First-principles data

An In-site vacancy adjacent to substitutional F on the O site in bixbyite In$_2$O$_3$ (charge -1, spin 1/2, on the In site with 6 O at a mean 2.19 Å, about C1 symmetry, nucleus: O with 3 In at 2.10 to 2.11 Å, 2.99 Å from the atom with the most spin) was studied in HSE (remark: this charge is never the stable one), where its p-projected spin magnetization within the atom's PAW sphere equals 0.023 electrons.